Computed values

crystal, space group, system, functional, remark, result
Ga2GeS4, R-3m, under 2 GPa pressure, rev-vdW-DF2, -, density of states within about 0.2 eV of the Fermi level 0.144 states/eV per atom
Ge2PbSiTe5, P3m1, -, DFT (LDA), doubtful, density of states within about 0.2 eV of the Fermi level 0.450 states/eV per atom
Ba2MnO6Sn, P-3m1, -0.5% [0001] uniaxial strain, DFT-PBE, -, "largest spin moment on one atom 2.757 μB; energy relative to the unstrained cell 0.310 meV/atom; uniaxial stress, positive in tension -1.030 GPa"
Heusler Co2SnTi, Fm-3m, -, DFT-PBE, doubtful, density of states within about 0.2 eV of the Fermi level 0.309 states/eV per atom; spin polarisation near the Fermi level 70.41 %